DFT results

HSE06 gives interstitial O near the interface of SiO2 on the polar faces of 4H-SiC (model 3) (4.6 Å into the 4H-SiC from interface 1, the Si face, (0001), of 4H-SiC against SiO2, bonded to 1 C + 1 Si at charge 0, bonded to 3 Si at charge -2) (remark: one site in one model) an integrated spin density in charge state 0 of 0.00 μ_B, a nearest-neighbour distance of the O atom (O–C), q = 0 of 1.389 Å and an IAO charge of the O atom, charge state 0 of -0.67 e.